Simulation summary

the gas-phase dissociative ionization e⁻ + GeH3F → GeH3 + F⁺ + 2 e⁻ / ωB97M-V//ωB97X-D3(BJ) (remark: not checked against measurements) / thermochemical onset at 0 K: 22.75 eV
Si-F cleavage by H2O(l) in Si(OH)F2-F, 3 further explicit waters, in pure water, associative path / ωB97M-V/SMD//B3LYP-D4 (remark: this method missed its lab check) / largest free energy barrier at 25 °C measured from the reactants or any preceding minimum: 32.3 kJ/mol / log10(k_Eyring/s⁻¹) per bond at 25 °C in pure water: 7.1
pristine bixbyite-type In2O3(111), C atom (in C3H9Si; bonded to 3 H and Si; C-Si 1.86 Å; one of 2 alike) of the adsorbed product of the step SiMe3(NMe2) → SiMe3* + NMe2*, coverage 0.56 per nm² / r2SCAN ΔSCF on r2SCAN+rVV10 geometries (remark: not checked against measurements; the product may have lower forms) / shift in carbon 1s binding energy from its value for C bonded to 3 H and one Si in N,N-dimethyltrimethylsilylamine vapour: -0.61 eV / initial-state C 1s CLS (ref.: C bonded to 3 H and Si in gas-phase DMATMS): 0.40 eV / final-state contribution to the C 1s core-level shift relative to C bonded to 3 H and Si in gas-phase SiMe3(NMe2): -1.01 eV
reaction AlH3(N(CH3)3)* → AlH3* + N(CH3)3* on Al-terminated θ-CuAl2(001) precovered with 2.2 dmap per nm², 1.83 nm² cell, dmap: 1-dimethylamino-2-propoxide / rev-vdW-DF2 (remark: this method missed its lab check on clean surfaces' barriers; the surface itself rearranges; no saddle, and the path may rise further) / E_max(proposed path) − E(adsorbed reactant): 0.22 eV / top of the proposed energy profile, with the gas-phase reactant as the zero of energy: -0.76 eV
PdAl(110) (No. 198), outer planes as cut: Al/Al/AlPd/Pd at depths of 0.0/0.4/1.1/1.8 Å / RPBE//rev-vdW-DF2 (remark: not checked against measurements) / work function φ: 4.05 eV
S on a Ni site at the Σ9 (221)[1-10] symmetric tilt grain boundary of CsCl-structured NiAl, one solute atom per 0.74 nm² / RPBE (remark: not checked against measurements; the cut leaves faces that lie above the crystal's plain ones) / free-surface minus interface segregation energy per solute atom (Rice-Wang, negative = embrittling), with the most stable site on either fracture surface: -3.00 eV
bare W(110), trimethylaluminium adsorbed on a full inhibitor layer of butanethiol (bound by BuSH → C4H9* + S* + ½ H2; 2.7 per nm²), less one molecule per cell,, 1.48 nm² cell / rev-vdW-DF2//r2SCAN+rVV10 (remark: not checked against measurements) / adsorption energy for molecular (undissociated) adsorption, negative if favorable: -1.60 eV
gas-phase protolysis Cu(Me-amd) + HI → CuI + HMe-amd, HMe-amd: N,N'-dimethylacetamidine, Me-amd: N,N'-dimethylacetamidinate / ωB97X-D3(BJ) / 298 K reaction entropy at 1 bar: 13.0 J/(mol K) / ZPE correction to ΔH_rxn: 17.9 kJ/mol
a 2-atom Ru cluster on α-cristobalite SiO2(101) with 4.9 NH2 per nm², lowest form found, unreacted with the surface / GGA-PBEsol (remark: the same calculation in r2SCAN+rVV10 missed its lab check; the surface is metastable, as it has a lower form) / energy per metal atom referenced to the bulk phase of the metal: 4.27 eV / per-atom atomisation energy of the adsorbed cluster into gas-phase atoms, leaving the clean slab: 3.50 eV
Zn-decorated (10-12)[1-210] symmetric tilt grain boundary in hcp Ru, substituting for Ru, 1.46 solute atoms per nm² / LAK + Landauer transport (remark: the same calculation in r2SCAN missed its lab check on pure metals' clean boundaries; may not be converged) / excess specific resistance relative to the clean boundary: 0.011 fΩ m² / ASR (area-specific resistance): 0.561 fΩ m² / mean electron reflectivity: 49.5 % / specific Landauer conductance (per unit area): 0.8828 ×10¹⁵ S/m²
CuCl(110), reaction Cu* + CNCH3(g) → Cu(CNCH3)* at a top Cu atom (originally bonded to 3 Cl), 1.60 nm² cell / HSE06-D3(BJ)//r2SCAN+rVV10 (remark: not checked against measurements; the whole slab distorted, so it may not be the real surface) / reaction energy of ligand uptake: -1.32 eV
In-Ga-O in the amorphous phase (In:Ga at. ratio 2:1), In atom (bonded to 5 O; 3.13 Å from the defect) at interstitial H (charge +1; as a hydroxyl; nearest metals Ga at 2.3 Å, Ga at 2.5 Å, In at 2.7 Å, In at 3.1 Å and In at 3.3 Å) / r²SCAN (remark: not checked against measurements; a learned potential made the glass; includes a lasting rearrangement of the glass; without the cell's charged background, about 0.2 eV higher per unit of positive charge; with the core hole its sign may differ) / initial-state In 1s binding energy relative to the average for indium in the defect-free film: -0.20 eV / initial-state In 1s core-level binding energy shift relative to the same atom in the defect-free structure: -0.07 eV
reaction ClNO2(g) → NO2(g) + Cl(g) / B2GP-PLYP-D3(BJ)//ωB97X-D3(BJ) (remark: not checked against measurements) / BDE(0 K): 1.32 eV
amorphous Si2N2O surface terminated with 1.7 NH2, 3.4 OH and 3.4 NH groups per nm², inhibitor layer of butanethiol (bound by BuSH + NH2* → C4H9S* + NH3), 1.18 nm² cell / optB88-vdW//r2SCAN+rVV10 (remark: r2SCAN+rVV10 missed its lab check on layers' densities and losses; another form might fill its gaps; one patch of a glass that a learned potential made; the slab has a lower form; this layer may not form) / saturation packing density, limited by available sites or by a loss of over 0.6 eV in energy gain relative to the first molecule: 1.7 molecules per nm²
gas-phase dissociation B(OEt)2 → B(OEt) + OEt / CCSD(T)//ωB97X-D3(BJ) (remark: not checked against measurements; a structure keeps a stray imaginary mode) / BDE(0 K): 3.55 eV
underdense amorphous InGaZnO4 of density 4.75 g/cm³, In atom (bonded to 4 O at 2.01 to 2.10 Å), defect-free, quenched sample 2 / r²SCAN (remark: such values missed their lab check, which had only other elements; a learned potential made the glass) / QCC C_Q for In-115: -115 MHz / electric field gradient asymmetry parameter: 0.31
Ag adatom on free-standing 1L 1H-WSe2 with a WSe6 nanopore (one W and all six Se bonded to it absent), where it lands, in a periodic sheet of 74 atoms / HSE06+rVV10 on r2SCAN+rVV10 geometries / energy of the highest occupied state referenced to the atom-side vacuum level: -5.55 eV / E_LUMO vs. vacuum level on the side with the atom: -4.81 eV
Al(CH3)2Cl(ads) on RhAl(110) with Al/Rh termination / RPBE//rev-vdW-DF2 (remark: the same calculation in rev-vdW-DF2 missed its lab check) / chemisorption or physisorption energy (negative if bound): -0.56 eV / reaction energy to form it from solid aluminum and gaseous CH4, HCl and H2: -0.31 eV
alpha-Al2O3 (No. 167), Y substitutional on Al, net spin 1 μB at charge +1 and 0 μB at charge 0 / r²SCAN (remark: one charge would lose its carrier to a band; depends on the cell's size; such energies were too low in their lab check) / vertical transition energy for radiative electron capture, initial charge state +1: 6.72 eV / vertical photoionisation energy for hole release from charge state +1: 0.43 eV
(3 NH2 + 1 NH3) per 4 top Al atoms on AlN(0001), HfCl4 adsorbed, 1.00 nm² cell / transition-state theory on r2SCAN+rVV10 (remark: not checked against measurements; the polar slab has an unscreened field) / Arrhenius parameter E_a of molecular desorption at 250 °C: 1.56 eV / log10 of the pre-exponential factor for molecular desorption in s⁻¹ at 250 °C: 18.8 / common logarithm of k_des in s⁻¹ for the molecularly adsorbed species leaving intact at 150 °C: 0.2 / common logarithm of k_des in s⁻¹ for the molecularly adsorbed species leaving intact at 250 °C: 3.8 / common logarithm of k_des in s⁻¹ for the molecularly adsorbed species leaving intact at 350 °C: 6.2 / common logarithm of k_des in s⁻¹ for the molecularly adsorbed species leaving intact at 450 °C: 7.9
Pt(111) (clean surface), reaction Ru(PhEt)(Et-chd) → Ru(Et-chd)* + PhEt* (Ru(PhEt)(Et-chd) = (1-ethyl-1,4-cyclohexadiene)(ethylbenzene)ruthenium), 1.07 nm² cell, gas at 10 Pa / transition-state theory on rev-vdW-DF2//r2SCAN+rVV10 (remark: this method missed its lab check on sticking probabilities; a higher saddle may lie on the way; an upper limit; its electronic state is in doubt; no saddle was found) / decadic logarithm of the reaction probability per incident molecule at 250 °C: 0.0
CH3CHCH2 adsorbed on Ni-terminated δ-Ni2Si(100) (axes b < a < c) / rev-vdW-DF2 / vibrational zero-point energy change accompanying adsorption: 0.05 eV / net adsorbate charge (Bader partitioning of the electron density): -0.07 e / work-function difference between the surface with and without the adsorbate, one adsorbate per 1.05 nm²: -0.44 eV / highest harmonic vibrational frequency of the adsorbate: 3109 1/cm
gas-phase dissociative ionization e⁻ + Ge(CH2Ph)Cl3 → Ge(CH2Ph)Cl2 + Cl⁺ + 2 e⁻ / PBE0-D3(BJ)//ωB97X-D3(BJ) (remark: not checked against measurements) / thermochemical onset at 0 K: 16.87 eV
aqueous reaction in which the HO2⁻ anion oxidizes the germanium–silicon bond of the SiGe model cluster GeH(GeH3)2-SiH3, 3 further explicit waters, etchant at 1 mol/L, multistep oxidation / ωB97M-V/SMD//B3LYP-D4 (remark: this method missed its lab check; the vibrations don't confirm a saddle) / ΔE(TS2, Ge–Si cleavage) relative to separated reactants: -22.9 kJ/mol
gaseous SnCl2Br2, name: dibromodichlorotin / ωB97X-D3(BJ) / stockholder (Hirshfeld) charge on Sn: 0.50 e / Hirshfeld charge per Cl atom: -0.15 e / Hirshfeld charge per Br atom: -0.10 e
loss of one H atom from adsorbed CH3C to the surface, forming CH2C* and H*, on Al-terminated RuAl(100) / optB88-vdW//rev-vdW-DF2 (remark: not checked against measurements) / ΔE_rxn (species adsorbed separately): 0.13 eV
H2O2 on beta-Si3N4 (0001) having 6.0 NH2/nm² plus 6.0 NH/nm², coverage 0.67 per nm², intact / r2SCAN+rVV10 / Bader net charge on the adsorbed molecule or its fragments: -0.13 e / vacuum energy level shift on adsorption: 0.63 eV
monoclinic HfO2 (P21/c), Al on Hf's site next to interstitial H, charge +1, spin 1/2, about C1 symmetry, nucleus: Hf with 7 O at 2.01 to 2.29 Å, 2.13 Å from the atom with the most spin / DD-PBE0 on HSE06 geometries (remark: a lower, rearranged state exists) / N↑ − N↓ in the atom's Voronoi cell: -0.013 electrons
CaRh2Ge2 (No. 139), (101) top surface, current along [010], single crystal with fully diffuse surfaces / r2SCAN + a Boltzmann size-effect model (remark: not checked against measurements; its bulk resistivity comes from a calculation that missed its lab check) / resistivity of a 5 nm wide square wire at 295 K: 65.2 uOhm cm / resistivity of a 10 nm wide square wire at 295 K: 40.7 uOhm cm / resistivity of a 20 nm wide square wire at 295 K: 28.3 uOhm cm
a free-standing (111) film of 2 cation layers cut from polar orthorhombic (Pca21) ZrO2, polar axis c, bare / PBEsol on r2SCAN+rVV10 geometries (remark: not checked against measurements; includes the effect of the field from its faces' net charge) / slab energy in excess of the bulk crystal divided by the total area of both surfaces: 1.171 J/m2 / total energy relative to the bulk m-phase (P21/c): 888.2 meV per cation
dissociation of gaseous RuBr(CO)2 into RuBr(CO) and CO / ωB97M-V//ωB97X-D3(BJ) (remark: not checked against measurements; a ground state's spin is unsure) / BDE(0 K): 1.97 eV
reaction of GeH3-OH with HF in water that breaks the Ge-O bond, 3 further explicit waters, etchant at 1 mol/L, associative path / r2SCAN-D4/SMD//B3LYP-D4 (remark: this method missed its lab check) / relative Gibbs energy of the pre-reactive complex (25 °C, separated reactants as zero): 13.6 kJ/mol / G(first intermediate, adduct) − G(separated reactants) at 25 °C: 53.7 kJ/mol / free energy of intermediate 2 (an adduct) with respect to the isolated reactants at 25 °C: 9.0 kJ/mol / Gibbs free energy of the product complex relative to the separated reactants at 25 °C: 10.0 kJ/mol